DFT results

When the complex formed by an arsenic substitutional and a carbon substitutional in silicon (-1 charge state, C_3v configuration) is calculated with HSE06 at r2SCAN's lattice, the average C–Si bond length (3 bonds of the defect C, 64-site supercell, single k-point) is 1.872 Å.
When a free-standing (-111) film of 6 cation layers cut from monoclinic (P21/c) HfO2 (bare, doped with 2 Dy for Hf and 1 O vacancy per 44 Å² cell, dopants in the second cation layer) is calculated with PBEsol on r2SCAN+rVV10 geometries (remark: the same calculation in r2SCAN+rVV10 missed its lab check), the segregation energy from the film's middle (negative if favorable) is -0.316 eV per Dy.